Computed values

formula; case; functional; remark; +3/+1 trap level above the valence band edge of 4H-SiC [eV]; +2/+1 trap level above the valence band edge of 4H-SiC [eV]
near-interface V_O–H complex for SiO2 on polar-face 4H-SiC; 3.1 Å into the a-SiO2 from interface 1, (0001) Si face of 4H-SiC in contact with SiO2; HSE06; "one site in one model; one charge is only metastable; the passivant doesn't stay bonded at the defect; this method missed its lab check"; -0.19; -1.02